Task: estimate the r2SCAN+rVV10 result for the calcium molybdenum oxide Ca6MoO8 [Fm-3m, cubic].
Answer: mass per unit volume 3.67 g/cm³, E_hull (compound itself excluded from the hull) 43 meV/atom and cohesion energy 5.85 eV/atom

Task: estimate the r²SCAN result for trinickel phosphide (110) [I-4, tetragonal] (no spin).
Answer: work function 4.8 eV

Q: What does r²SCAN give for a (11-20)-oriented surface of silver manganese fluoride Ag6MnF12 [R-3, rhombohedral]?
A: The work function is 6.3 eV.

Task: estimate the HSE result for 6H-Ba4Ta2O9 [P63/m, hexagonal].
Answer: calculated smallest direct gap 5.62 eV

Q: What does r2SCAN+U give for Li5Cu2Fe5O12 [C2]?
A: The shear modulus G is 77 GPa and the elastic modulus is 195 GPa.

Task: estimate the GGA-PBEsol result for Ti4SiN3 (20-23) [P63/mmc, hexagonal].
Answer: surface energy γ 2.1 J/m2

Task: estimate the DD-RSH-CAM result for the rubidium erbium sulfide RbErS2 [R-3m, rhombohedral] (remark: 4f levels left out).
Answer: calculated difference between the lowest direct and fundamental band gaps (E_dir − Eg) in DD-RSH-CAM 0.84 eV

Q: What does HSE give for α-zirconium nitride iodide?
A: The calculated smallest direct gap is 2.19 eV and the bandgap calculated with spin–orbit coupling (SOC) is 2.02 eV.

Task: estimate the derived from the RPA on the volume (on r2SCAN's orbitals) result for Mg3V2O8 [Cmce].
Answer: mass density ρ within the random phase approximation (RPA) 3.499 g/cm³
In the lab, it shows a density of 3.473 g/cm³ (orthorhombic, calculated crystallographic density).

Q: What does r²SCAN give for inverse Heusler Mn2CoSi?
A: The E_form is -0.3 eV/atom.

Task: estimate the PBEsol+DMFT at 600 K with a fixed double counting, paramagnetic result for the zirconium molybdenum carbide Zr2Mo2C3 [C2/m, monoclinic] (double counting: fixed, bands: pbesol, kelvin: 600).
Answer: band gap of the paramagnetic state from DMFT 0.0 eV, effective mass enhancement from dynamical mean-field theory 1.08, Sommerfeld coefficient γ per formula unit from DMFT 8.6 mJ/(mol K²), maximum single-axis long-lived local moment of the paramagnetic phase from DMFT 0.13 μB and largest equal-time local moment along one axis in DMFT 1.74 μB

Q: What does diffusion Monte Carlo on cohesion (with LDA's fixed nodes) give for Al2SbP [I-42d]?
A: The DMC cohesive energy is 3.74 eV/atom.

Task: estimate the r²SCAN result for CsCl-type TiZn (111).
Answer: surface energy γ 2.3 J/m2

Q: What does HSE give for Cd3Te2S [P3m1, trigonal]?
A: The calculated band-gap energy is 1.0 eV.

Q: What does r2SCAN+U+rVV10 give for V3BO6 [Pnma, orthorhombic] (remark: the magnetic order is undecided)?
A: The largest atom-resolved magnetic moment is 1.50 μB, the μ0M is 0.73 T and the energy of the lowest non-ferromagnetic order relative to the ferromagnetic state is 1 meV per magnetic atom.

Task: estimate the HSE result for the cadmium manganese telluride Cd2MnTe3 [P3m1, trigonal].
Answer: calculated smallest direct gap 1.94 eV